DFT results

Task: estimate the OFR2 result for a neutral N interstitial defect in Fe₄TaZn (space group F4̄3m) (24-atom host supercell, chemical potentials taken from the elemental phases) (remark: doubtful: it includes the strain energy of another functional's geometry).
Answer: defect formation energy 0.40 eV

Task: estimate the DFT (r2SCAN) result for a neutral C interstitial defect in AlS₂Sn (space group R3̄m) (28-atom host supercell, chemical potentials taken from the elemental phases).
Answer: defect formation energy 2.85 eV

Q: What does mBEEF give for a neutral vanadium-on-Ta antisite defect (site 2 of 2) in N₆NbTa₂V₃ (space group P6̄) (36-atom host supercell, chemical potentials taken from the elemental phases) (remark: doubtful: it includes the strain energy of another functional's geometry)?
A: The defect formation energy is 0.58 eV.

Q: What does r2SCAN+D3(BJ) give for a neutral Sn-on-Hf antisite defect (next to 3 S and 3 Se) in Hf₂S₄Se₂Sn (space group P3m1) (36-atom host supercell, chemical potentials taken from the elemental phases)?
A: The defect formation energy is 4.13 eV.

Q: What does DFT (LDA) give for a neutral La-on-In antisite defect in F₆InLa (space group Fm3̄m) (32-atom host supercell, chemical potentials taken from the elemental phases) (remark: doubtful: it includes the strain energy of another functional's geometry)?
A: The defect formation energy is -5.45 eV.

Q: What does DFT (PBEsol) give for a neutral Co vacancy defect (next to 5 Ga and 3 Mn) in Co₃Ga₂Mn (space group P3̄m1) (36-atom host supercell, chemical potentials taken from the elemental phases)?
A: The defect formation energy is 0.88 eV.

Q: What does hybrid DFT (HSE06) give for a neutral Pt vacancy defect in Pd₂PtSc (space group P4/mmm) (32-atom host supercell, chemical potentials taken from the elemental phases) (remark: doubtful: it includes the strain energy of another functional's geometry)?
A: The defect formation energy is 2.20 eV.

Task: estimate the PET-OMat-S (machine-learned potential) result for a neutral Hf-on-Ta antisite (next to 4 Hf, 4 Si and 7 Ta) in HfTa3Si2 (space group Fmm2) (36-atom cell, from the pure elements).
Answer: defect formation energy -0.15 eV

Q: What does PET-MAD-S 1.6 (machine-learned potential) give for a neutral Cu vacancy defect in Ag₄CuIn₃ (space group P3m1) (32-atom host supercell, chemical potentials taken from the elemental phases) (remark: doubtful: the cells may differ in a second way, such as a distortion that only some of them made, so their differences needn't come from the stated change)?
A: The defect formation energy is 0.08 eV.

Q: What does hybrid DFT (HSE06) give for a neutral Sc-on-Zn antisite defect in GaScZn₂ (space group P4/mmm) (32-atom host supercell, chemical potentials taken from the elemental phases) (remark: doubtful: it includes the strain energy of another functional's geometry)?
A: The defect formation energy is 0.30 eV.

Task: estimate the PBEsol+SOC result for a neutral U vacancy defect in C₂UV (space group Pnma) (32-atom host supercell, chemical potentials taken from the elemental phases) (remark: doubtful: it includes the strain energy of another functional's geometry).
Answer: defect formation energy 6.19 eV

Task: estimate the TM result for a neutral Se-on-Na antisite defect (site 2 of 2) in BeGeNa₂Se₄ (space group I4̄) (32-atom host supercell, chemical potentials taken from the elemental phases) (remark: doubtful: it includes the strain energy of another functional's geometry).
Answer: defect formation energy 3.80 eV

Q: What does PET-MAD-S 1.6 (machine-learned potential) give for a neutral Pd vacancy defect (next to 3 Ag, 3 Cu and 6 Pd) in AgCu₂Pd₃ (space group P3̄m1) (54-atom host supercell, chemical potentials taken from the elemental phases)?
A: The defect formation energy is 1.53 eV.

Q: What does PET-OMAD-S (machine-learned potential) give for a neutral Cu vacancy defect in AlCu₂InPt₂Ti₂ (space group P4̄m2) (32-atom host supercell, chemical potentials taken from the elemental phases)?
A: The defect formation energy is 0.10 eV.

Q: What does r2SCAN+SOC give for a neutral Au vacancy (site 1 of 4) in Mg2Au9Zn (space group P4/mmm) (24-atom cell, from the pure elements)?
A: The defect formation energy is 0.35 eV.

Task: estimate the SCAN+rVV10 result for a neutral Mn-on-Ir antisite defect in AlIrMn₂ (space group F4̄3m) (32-atom host supercell, chemical potentials taken from the elemental phases) (remark: doubtful: it includes the strain energy of another functional's geometry).
Answer: defect formation energy 2.25 eV

Q: What does DFT (PBEsol) give for a neutral Sc vacancy (12-fold site) in Sc4CoSb (space group C2/c) (24-atom cell, from the pure elements)?
A: The defect formation energy is 1.97 eV.

Q: What does r2SCAN+SOC give for a neutral In vacancy defect in InPtRh₂ (space group I4/mmm) (32-atom host supercell, chemical potentials taken from the elemental phases)?
A: The defect formation energy is 2.86 eV.

Task: estimate the DFT (r2SCAN) result for a neutral Sb-on-Pd antisite defect (next to 2 Mg, 7 Pd and 3 Sb) in MgPd₄Sb (space group C2/m) (36-atom host supercell, chemical potentials taken from the elemental phases) (remark: doubtful: it includes the strain energy of another functional's geometry).
Answer: defect formation energy 0.92 eV

Q: What does r2SCAN-L give for a neutral Te interstitial in W2TiMoTe8 (space group P-6m2) (36-atom cell, from the pure elements) (remark: doubtful: it includes the strain energy of another functional's geometry)?
A: The defect formation energy is 2.09 eV.

Task: estimate the DFT (PBEsol) result for a neutral Sb vacancy defect (site 3 of 8) in AlIn₇Sb₈ (space group P1) (32-atom host supercell, chemical potentials taken from the elemental phases) (remark: doubtful).
Answer: defect formation energy 1.96 eV

Task: estimate the DFT (LDA) result for a neutral B interstitial defect in Ga₂IrZr (space group Cmcm) (32-atom host supercell, chemical potentials taken from the elemental phases) (remark: doubtful: it includes the strain energy of another functional's geometry).
Answer: defect formation energy 1.07 eV

Q: What does PET-OMat-S (machine-learned potential) give for a neutral W vacancy defect (site 1 of 2) in Nb₅W₃ (space group P4/mmm) (32-atom host supercell, Nb-rich regime)?
A: The defect formation energy is 2.53 eV.

Task: estimate the DFT (LDA) result for a neutral Te vacancy defect (site 3 of 3) in Mo₂S₅Te₃Ti₂ (space group P3m1) (36-atom host supercell, chemical potentials taken from the elemental phases) (remark: doubtful: it includes the strain energy of another functional's geometry).
Answer: defect formation energy 2.52 eV